| Formula | Space group | System | experiment | Functional | κC/(κP + κC) at 300 K (phonon BTE, ML potential) [%] | Fractional four-phonon scattering rate Γ4/Γ_tot of heat-carrying phonons at 300 K from the Boltzmann transport equation (BTE) using an ML interatomic potential [%] | Phonon mean-free-path at a normalised accumulated thermal conductivity of 0.5 at 300 K (Peierls–Boltzmann equation, ML interatomic potential) [nm] | Phonon thermal conductivity along a at 300 K from the BTE with MLIP force constants [W/(m·K)] | κph,b (300 K, MLIP + BTE) [W/(m·K)] | c-axis lattice thermal conductivity at 300 K from the Boltzmann transport equation with a machine-learned potential [W/(m·K)] |
|---|---|---|---|---|---|---|---|---|---|---|
| BiMg2CaN | P4/mmm, #123 | temperature: 300, grain: 50 | - | Boltzmann equation in PET-MAD, on a structure that the potential relaxed and DFT didn't | 3.29 | 10.4 | 14.4 | 5.81 | 5.81 | 4.36 |
| CdS | F-43m | temperature: 300 | CdS (greenockite, P63mc): thermal conductivity = 14 W/(m K) (in the basal plane), thermal conductivity = 16 W/(m K) (along c) | Boltzmann equation in PET-MAD, on a structure that the potential relaxed and DFT didn't | 1.33 | 42.8 | 158.7 | 13.66 | 13.66 | 13.66 |
| ZnGeN2 | Pna21 | temperature: 300 | - | Boltzmann equation in PET-MAD, on a structure that the potential relaxed and DFT didn't | 0.37 | 3.7 | 453.9 | 67.72 | 63.80 | 70.44 |
| MgTiVCo2Sb3 | P3m1 | temperature: 300 | - | Boltzmann equation in PET-MAD, on a structure that the potential relaxed and DFT didn't | 7.19 | 11.7 | 18.9 | 3.30 | 3.30 | 1.98 |
| CaV2O5 | Pmmn | temperature: 300 | - | Boltzmann equation in PET-OMat, on a structure that the potential relaxed and DFT didn't | 7.36 | 9.1 | 6.8 | 4.19 | 5.02 | 2.78 |
| AlBe3AgTe5 | C222_1, #20 | temperature: 300 | - | Boltzmann equation in PET-MAD, on a structure that the potential relaxed and DFT didn't | 3.86 | 16.8 | 27.7 | 3.93 | 3.02 | 3.98 |
| PaRbO3 | Pm-3m, #221 | temperature: 300 | - | Boltzmann equation in PET-MAD, on a structure that the potential relaxed and DFT didn't | 8.68 | 22.2 | 6.8 | 3.99 | 3.99 | 3.99 |
| BiCu2TaO6 | Pbca | temperature: 300 | - | Boltzmann equation in PET-OMat, on a structure that the potential relaxed and DFT didn't | 25.94 | 7.6 | 26.2 | 1.33 | 1.20 | 1.67 |
| HfSi2As2S2 | P-3m1, #164 | temperature: 300 | - | Boltzmann equation in PET-MAD, on a structure that the potential relaxed and DFT didn't | 0.32 | 10.5 | 104.9 | 37.18 | 37.18 | 0.64 |
| SnSi5 | P-3m1 | temperature: 300 | - | Boltzmann equation in PET-MAD, on a structure that the potential relaxed and DFT didn't | 0.63 | 8.6 | 78.4 | 42.72 | 42.72 | 12.50 |
| AgGa2Si2As5 | C2 | temperature: 300, grain: 50 | - | Boltzmann equation in PET-MAD, on a structure that the potential relaxed and DFT didn't | 1.41 | 9.4 | 161.4 | 6.39 | 5.84 | 6.51 |
| SnInZnP3 | C222, #21 | temperature: 300 | - | Boltzmann equation in PET-MAD, on a structure that the potential relaxed and DFT didn't | 0.48 | 18.6 | 407.2 | 30.17 | 35.50 | 34.38 |